Computed values

| Crystal | Space group | System | Functional | Remark | Result |
|---|---|---|---|---|---|
| aqueous [TeO2F(OH)]²⁻ | - | seesaw, singlet | B3LYP-D4/C-PCM with no outer waters | - | internuclear distance of the Te–F bond 2.235 angstrom; Te–O bond length for the oxo ligand 1.883 angstrom; Te–O distance to the hydroxido ligand 2.134 angstrom |
| bare (111)-oriented aluminum surface | - | ordered monolayer of the thiol C11H24OS (R-SH → RS* + ½ H2, R = 11-hydroxyundecyl), coverage 4.84 molecules nm⁻², 1 per surface cell | rev-vdW-DF2 | not checked against measurements | bare-surface work function Φ_0 4.32 eV |
| a-Ga₂O₃ | - | O atom (of a hydroxyl; neighbours Ga at 1.88 Å (which has 4 O), Ga at 1.94 Å (5 O); H at 0.976 Å; 0.98 Å from the defect) at interstitial H (charge +1; as a hydroxyl; nearest metals Ga at 2.4 Å, Ga at 2.5 Å, Ga at 3.0 Å, Ga at 3.1 Å and Ga at 3.2 Å), spectral broadening 1 eV, measured ZnO peak used as the energy calibration standard | r2SCAN with half a core hole | such values missed their lab check; a learned potential made the glass | leading-edge position of the O K-edge XAS at σ_abs = 0.25 Mb 534.74 eV; center of mass of the O K-edge XAS spectrum between 528 and 548 eV 540.47 eV; O K-edge XANES peak energy (peak 1 of 2) 538.5 eV; O K-edge absorption peak energy (2nd of 2 peaks) 541.0 eV |
| a-InGaZnO (In:Ga:Zn = 10:1:1) | - | random O atom, without defects | LAK with a full core hole on r2SCAN geometries | such values missed their lab check; a learned potential made the glass | O K-edge absorption centroid (528–548 eV, 1 eV broadening, calibrated to the measured ZnO peak, maximum over 56 sites) 538.86 eV; 1-standard-deviation spread in the center of gravity of the O K-edge absorption spectrum over 56 sites 0.25 eV; centre of gravity of the oxygen K-edge absorption spectrum in the range 528–548 eV (broadened by 1 eV, calibrated to the experimental ZnO peak), mean for the 5 sites with 2 In and 1 Ga nearest neighbours 538.30 eV; centre of gravity of the oxygen K-edge absorption spectrum in the range 528–548 eV (broadened by 1 eV, calibrated to the experimental ZnO peak), mean for the 3 sites with 2 In and 1 Zn nearest neighbours 538.48 eV; spectral center of mass of the oxygen K-edge XAS within 528–548 eV, after 1 eV broadening and alignment to the measured ZnO peak, mean over the 14 oxygen sites 3-fold coordinated by indium 538.26 eV; centre of gravity of the oxygen K-edge absorption spectrum in the range 528–548 eV (broadened by 1 eV, calibrated to the experimental ZnO peak), mean for the 7 sites with 3 In and 1 Ga nearest neighbours 538.44 eV |
| isolated Mn adatom at a close-packed step edge of Ir(100) | - | - | transition-state theory on RPBE with r2SCAN+rVV10's prefactor | the same calculation in r2SCAN+rVV10 missed its lab check on barriers | per-path rate constant for interlayer hopping down the step at 25 °C 0.00016 s⁻¹; per-path rate constant for interlayer hopping down the step at 100 °C 0.32 s⁻¹; per-path rate constant for interlayer hopping down the step at 250 °C 1800 s⁻¹; per-path rate constant for interlayer hopping down the step at 400 °C 220000 s⁻¹ |
| Si₂H₆* + Cl* → SiH₃SiH₂* + HCl* step on the (100) surface of CoSi, Co/Si-terminated and precovered with 8.5 Cl per nm² | - | 1.17 nm² surface supercell | r2SCAN+rVV10//rev-vdW-DF2 | the same calculation in rev-vdW-DF2 missed its lab check on clean surfaces' barriers; the surface itself rearranges; it may split as it lands; the layer rearranges into a higher form than its reference, and a lower one may exist; the slab's lower magnetic state isn't used | activation barrier from reactants adsorbed at infinite separation 1.53 eV |
| Mo | Im-3m | randomly placed Hf atoms on Mo sites, 3.0 per 100 lattice sites, atoms at rest, averaged over directions | PBEsol + Kubo-Greenwood | - | residual resistivity ρ_0 4.0 micro-ohm cm; residual resistivity per unit defect concentration 1.3 μΩ cm per % of sites |
| baddeleyite (zirconium(IV) oxide) | - | scandium on the zirconium site next to carbon on the oxygen site, charge 0, spin 1/2, on the O site with 3 Zr at a mean 2.09 Å, about C1 symmetry, nucleus: O with 1 C at 1.41 Å, 1 Sc at 2.12 Å and 2 Zr at 2.14 to 2.76 Å, 1.41 Å from the atom with the most spin | HSE06 | this charge is never the stable one | a_iso(¹⁷O) -7.99 MHz; anisotropic ¹⁷O hyperfine coupling constant b (A∥ = a + 2b) -14.9 MHz; ¹⁷O NQCC -7.76 MHz; EFG asymmetry parameter η 0.76; Voronoi atomic spin population ρ 0.090 electrons; PAW-sphere s spin population of the atom 0.001 electrons |
| a-InGaZnO (In:Ga:Zn = 3:1:2) | - | O atom (bonded to 1 In, 1 Ga and 1 Zn; 2.86 Å from the defect) at an O vacancy holding two H (charge 0; as two H on metals; the missing O was bonded to 1 In and 2 Zn; nearest metals Zn at 2.0 Å, In at 2.0 Å, Zn at 2.3 Å, In at 3.2 Å and Ga at 3.5 Å) | HSE06 on r2SCAN geometries | such values missed their lab check; a learned potential made the glass | ¹⁷O quadrupolar coupling constant C_Q 3.76 MHz |
| bixbyite In2O3 | Ia-3 | W on In's site next to a vacancy of In, charge +1, spin 1/2, on the In site with 6 O at a mean 2.18 Å and the In site with 6 O at a mean 2.19 Å, about C1 symmetry, nucleus: In with 6 O at 2.15 to 2.20 Å, 4.51 Å from the atom with the most spin | r2SCAN on HSE06 geometries | this charge is never the stable one | ¹¹⁵In nuclear quadrupole coupling constant 136 MHz; Voronoi atomic spin population ρ 0.000 electrons |
| Al in place of one N atom in the top plane of the TiN(100) surface | - | Al relaxes off the site | RPBE on rescaled rev-vdW-DF2 geometries | the same calculation in rev-vdW-DF2 missed its lab check on pure metals; reference state: run without spin, though it may be magnetic | seg. energy (ref. like site at depth 4.3 Å, negative favors this site) -4.95 eV |
| wurtzite zinc monoxide | - | palladium on the zinc site, net charge -1, electron spin 1/2, roughly Cs local symmetry | PBEsol on HSE06 geometries | - | integrated spin density summed over all O sites 0.32 electrons; integrated spin density summed over all Pd sites 0.61 electrons; integrated spin density summed over all Zn sites 0.06 electrons |
| bare Rh(111) | - | C atom (in C5H5; bonded to H and 2 C, and to Rh of the surface; one of 5 alike) of reacted RuCp2 (split into C5H5Ru (on Rh) and C5H5 (on Rh)), coverage 1.01 per nm² | RPBE ΔSCF on r2SCAN+rVV10 geometries | not checked against measurements; other products may be lower | C 1s core-level shift relative to C bonded to H, 2 C and Ru in gas-phase RuCp2 (adsorbate-free surface's work function added) -0.85 eV |
| nickel | Fm3̄m | nickel-vacancy-assisted migration of nickel-site zinc, path: the lowest for long-range travel | RPBE | this method missed its lab check | activation energy for migration under hydrostatic strain, volume change -1.5% 1.140 eV; activation energy for migration under hydrostatic strain, volume change +1.5% 1.077 eV; diffusion barrier with -2% equibiaxial strain applied in the (111) plane (most favourable orientation) 1.148 eV; diffusion barrier with +2% equibiaxial strain applied in the (111) plane (most favourable orientation) 1.049 eV; diffusion barrier for the most favourable orientation under uniaxial [100] loading, strain -1% 1.074 eV; diffusion barrier for the most favourable orientation under uniaxial [100] loading, strain +1% 1.040 eV |
| P vacancy near the pseudomorphic In₀.₅Ga₀.₅As/InP(001) interface | - | distance from interface 1 into InP = 8.2 Å, 4 bonds to In | HSE06 | one site in one model | total spin magnetic moment (q = 0) 1 Bohr magnetons; nearest In–In spacing across the vacancy for q = 0 3.30 angstrom; largest Hirshfeld-projected spin on any one atom, an In atom, charge state 0 0.24 Bohr magnetons |
| the reaction TiCpCl3* → Ti(cyclo[CCHCHCHCH])Cl3* + H* on Al-terminated γ-TiAl(110) precovered with 3.7 CH3CH(CH2)CH3 per nm² | - | 1.37 nm² cell | optB88-vdW//rev-vdW-DF2 | the same calculation in rev-vdW-DF2 missed its lab check on clean surfaces' barriers; the surface itself rearranges; the layer rearranges into a higher form than its reference, and a lower one may exist; may include a further rebuilding of the surface | activation energy (E_a) relative to the adsorbed reactant state 1.85 eV; apparent activation barrier, referenced to the gas-phase reactant 1.11 eV |
| diffusion of the pair of substitutional Si and a vacancy on Al sites along the coincidence interface of Al-terminated θ-CuAl2(001) with O-terminated α-quartz SiO2(0001) | - | commensurate 3:5 interface supercell, rotated 15°, SiO₂ strained 3.5%/-0.4% | r2SCAN | this method missed its lab check; an idealized interface; a path might leave an antisite behind; may depend on the cell's width | diffusion barrier along [010] 1.90 eV; diffusion barrier along [1̄00] 1.90 eV; migration barrier along the easiest direction, referenced to bulk 1.15 eV; migration barrier in the easiest direction minus the bulk's, plus the segregation energy -0.67 eV |
| MgSiO₃ (amorphous) | - | reaction Mg-O + NH3 → Mg-NH2 + H-O of one molecule with one Mg-O bond, attack at Mg in 4-fold O coordination, breaking a typical 1.96 Å bond to O, which has 1 Si and 3 Mg nearest neighbors and bond angles of 90°, 95° and 156° with that bond | PBE0-D3(BJ) on r2SCAN+rVV10 geometries | a learned potential made the glass; the attacked bond doesn't fully break | calculated band gap E_g at Γ for the transition structure 5.68 eV; calculated E_g (supercell, Γ, product state) 5.50 eV |
| dissociation of MoF₃* into MoF₂* and F* on Si-terminated hexagonal MoSi₂(101̄1) | - | - | harmonic transition-state theory on RPBE//rev-vdW-DF2 | the surface itself rearranges; a bond is so stretched that an adsorbate may be little more than its pieces; the saddle has no imaginary mode on a rigid slab; the path may not begin at the reactant's pose | lg(k_fwd/s⁻¹) at 200 °C 11.0; lg(k_fwd/s⁻¹) at 300 °C 11.3; lg(k_fwd/s⁻¹) at 400 °C 11.4 |
| SiGe (F-43m) with Zn on 3.12% of the Ge sites (7.3×10²⁰ cm⁻³) | - | ordered alloy, periodic array of neutral dopants, at the undoped r2SCAN lattice, no spin-orbit coupling | TASK on r2SCAN geometries | not checked against measurements | fraction of spectral weight remaining in the unfolded band at the Fermi surface (FS) 63 %; contribution of zinc orbitals to the band on the Fermi surface (FS) 11 %; fraction of the band on the replaced host atom prior to doping, at the Fermi surface 1.9 % |
| aqueous reaction between the HF₂⁻ anion and SiH₃-Br that breaks the Si–Br bond | - | 3 added explicit waters, c(etchant) = 1 mol/L, along the associative path | PBE0-D3(BJ)/SMD//B3LYP-D4 | this method missed its lab check; rough, as its top isn't a saddle | log₁₀(k_TST/s⁻¹) per bond (25 °C, [etchant] = 1 M) 8.0 |
| aqueous-phase scission of the Si-O linkage by H₃PO₄ with H₃O⁺ in the Si(CH₃)₃-OSiH₃ cluster representing a low-κ organosilicate dielectric | - | 3 additional explicit water molecules, 1 M preassociated etchant, direct pathway without adduct formation | ωB97M-V/SMD//B3LYP-D4 | this method missed its lab check | relative free energy of the product complex (PC) at 25 °C, with the sum of the isolated reactants set to zero 27.4 kJ/mol |
| Si vacancy with N in place of C beside it near the interface of SiO2 on the polar faces of 4H-SiC | - | in the 4H-SiC, 3.2 Å away from interface 1 with SiO₂, Si face (0001) | HSE06 | one site in one model | total spin magnetic moment (q = -1) 2 Bohr magnetons; largest Hirshfeld-projected spin on any one atom, an C atom, charge state -1 0.56 Bohr magnetons |
| nickel monoaluminide | Pm3̄m | solute Os atoms, chemical potentials bounded by the elemental phases or spontaneous vacancy formation, competing compounds not considered | r2SCAN | this method missed its lab check; this route is in doubt | Ni-rich equilibrium activation enthalpy of diffusion via V_Al, with its most stable site as the zero of energy 3.68 eV; Al-rich equilibrium activation enthalpy of diffusion via V_Al, with its most stable site as the zero of energy 6.85 eV |
| the reaction Ti(CH3)2Cp2* + H* → Ti(CH3)2(Cp)* + CpH* on Si-terminated TiSi(210) (axes b < c < a) | - | - | RPBE//rev-vdW-DF2 | the path may rise further; only an estimate, as no saddle converged | activation barrier from reactants adsorbed at infinite separation 1.43 eV |
| reaction CO* → C* + O* on Al-terminated RuAl(100) precovered with 11.2 CO per nm² | - | 1.07 nm² surface supercell | rev-vdW-DF2 | this method missed its lab check on clean surfaces' barriers; an adsorbed state may be short-lived; the layer rearranges into a higher form than its reference, and a lower one may exist; the surface itself rearranges | transition-state energy relative to the separately adsorbed products 1.45 eV |
| hafnium(IV) carbide | Fm3̄m | vacancy-mediated migration of osmium, substitutional on the C site, paired with V_C | optB86b-vdW on r2SCAN geometries | not checked against measurements | impurity–vacancy binding energy (positive if attractive) 0.59 eV |
| a-InGaZnO (In:Ga:Zn = 2:1:3) | - | Zn atom (bonded to 3 O; 3.63 Å from the defect) at interstitial H (charge +1; as a hydroxyl; nearest metals Ga at 2.4 Å, In at 2.5 Å, Zn at 2.6 Å, Zn at 2.7 Å and In at 3.2 Å) | r2SCAN | such values missed their lab check; a learned potential made the glass; includes a lasting rearrangement of the glass | ⁶⁷Zn quadrupolar coupling constant C_Q 51.1 MHz; EFG asymmetry parameter η 0.73 |
| 4H-carborundum | - | ruthenium interstitial defect, 4H polytype, charge -1, spin 1/2, about C1 symmetry, nucleus: Si with 4 C at 1.86 to 2.00 Å and 1 Ru at 2.29 Å, 2.29 Å from the atom with the most spin | HSE06 | the isotropic part lacks core polarization | ²⁹Si A-tensor principal component of least magnitude 12.6 MHz; ²⁹Si principal hyperfine coupling constant (intermediate in magnitude) 13.8 MHz; ²⁹Si HF tensor principal value A_ii (largest in magnitude) 14.8 MHz |
| amorphous In-Ga-O with In:Ga = 1:2 | - | O atom (bonded to 1 In and 2 Ga; 3.18 Å from the defect) at an O vacancy holding one H (charge +1; as H on metal; the missing O was bonded to 2 In and 1 Ga; nearest metals Ga at 1.9 Å, In at 2.7 Å, Ga at 3.0 Å, Ga at 3.2 Å and In at 3.2 Å) | HSE06 on r2SCAN geometries | such values missed their lab check; a learned potential made the glass | ¹⁷O quadrupolar coupling constant C_Q 4.16 MHz |
| wz-ZnO:Li,B with 4.17% Li and 4.17% B as percentages of all cation sites | - | unstressed, one Zn₄₄Li₂B₂O₄₈ SQS, uniform polarity inversion across the flat-layer hexagonal state | r2SCAN+rVV10 | not checked against measurements | switching barrier E_b 120.7 meV per formula unit; energy of the switched state relative to the initial state, with the dopant sites unchanged -2.3 meV per formula unit; ferroelectric polarization P_s along c, half of the total reversal 2P_s 87.8 μC/cm² |
| wurtzite GaN | P63mc | B on Ga's site next to Zn on Ga's site, in its lowest form at each charge | DD-r2SCAN | not checked against measurements | relaxation volume (charge state -1, electron reservoir at the VBM) -11.1 Å3; charge-state -1 relaxation volume, Fermi level pinned to the conduction band edge -17.1 Å3; formation energy shift per percent of tensile biaxial (001) strain, q = -1, at E_F = E_V 245 meV/%; dE_f/dε for uniaxial stress ∥ [100] (ε > 0 in tension, q = -1, E_F = E_VBM, min. over orientations) 69 meV/%; strain coefficient of the formation energy (tension positive) for uniaxial loading along [100] with free lateral relaxation, most positive over orientations, charge -1, Fermi level at E_V 92 meV/% |